First-principles data

Antimony replacing carbon at the intrinsic stacking fault on the (111) plane in C (carbon) in Fd$\bar{3}$m (0 charge state, its own carrier present, heavy-doping regime) was studied in r2SCAN (VASP), where its V$_{rel}$ (far from the fault) equals 18.3 Å³.
The N-F pair ($\mathrm{N_{Ge}}$–$\mathrm{F_{i}}$) in diamond-cubic germanium in Fd$\bar{3}$m (at the measured lattice, charge 0, C1 but nearly Cs symmetry, local vibrational mode: the 3rd highest of 4) was studied in r2SCAN (remark: the structure may be metastable in r2SCAN), where its isotopic shift in harmonic frequency on replacing the defect's ¹⁴N with ¹⁵N equals -15.9 1/cm.
a wurtzite AlN(0001) film sandwiched between two Ni(001) electrodes under short-circuit boundary conditions (8 cation monolayers numbered in the direction of the polarization, single-domain state, abrupt contacts to face-centred cubic Ni strained onto the film) was studied in r2SCAN+rVV10 (remark: not checked against measurements; the electrode is strained by up to 5.8%), where its local cation–anion polar displacement normal to the interface at cation plane 7 equals 0.59 angstrom and its local cation–anion polar displacement normal to the interface at cation plane 8 equals 0.63 angstrom.
Within HSE06-D3(BJ)//r2SCAN+rVV10, the etch reaction CaF2(s) + 2 CO(g) → CaF2(CO)2(g) of CaF$_2$(s) in Fm-3m (remark: only r2SCAN+rVV10 has a lab check's verdict) is found to have an overall reaction energy per atom removed of 3.89 eV.
a Si vacancy near the interface of Si3N4 on Si(001) (3.8 Å into the Si from interface 1, at a site bonded to 4 Si) was studied in TASK (remark: one site in one model; the defect moves or rebonds away from this site; includes a wider rearrangement of the stack; the carrier is trapped on other atoms nearby; not converged with the cell's size; the same calculation in HSE06 missed its lab check), where its U_eff (q = +1) equals 0.21 eV.
Within r2SCAN+rVV10//rev-vdW-DF2, O$_3$ on Ru(10$\bar{1}$5) with 1.2 DMBD nm⁻² preadsorbed (1.69 nm² cell, dmbd: 2,3-dimethylbutadiene) (remark: the same calculation in rev-vdW-DF2 missed its lab check on clean surfaces; includes a transfer of charge that depends on the cell, and is probably overstated; an adsorbed state may be short-lived; only a state on top of the layer, and a chemisorbed one may have been missed; it may split as it lands) is found to have a chemisorption or physisorption energy (negative if bound) of -0.83 eV.
Within PBEsol on rescaled r2SCAN geometries, the Cu-Cl complex formed by replacing two Mo atoms with one Cu and one Cl in Mo (molybdenum) in Im$\bar{3}$m (108-site supercell, pair separation 4.12 Å, lattice-site separation 4.46 Å, 3 common host neighbors) (remark: the same calculation in r2SCAN missed its lab check on indium's pairs in Cu and Ag) is found to have an E$_b$ (positive if bound) of 0.050 eV.
The ligand transfer F* + Ga(NMe2)3 → NMe2* + GaF(NMe2)2, which hands NMe2 to a top Al atom (originally bonded to 2 O and 2 F) on F-covered amorphous Al$_2$O$_3$ (7.2 F atoms/nm²) (1.11 nm² supercell) was studied in transition-state theory on r2SCAN+rVV10 (remark: this method missed its lab check on barriers; a higher saddle may lie on the way; one patch of a glass that a learned potential made; the products lie above the transition state; the surface is metastable, as it has a lower form), where its log10 of the rate coefficient in s⁻¹ for crossing the activation barrier from the adsorbed state, 150 °C equals -1.8, its log10 of the rate coefficient in s⁻¹ for crossing the activation barrier from the adsorbed state, 250 °C equals 0.7 and its log10 of the rate coefficient in s⁻¹ for crossing the activation barrier from the adsorbed state, 350 °C equals 2.4.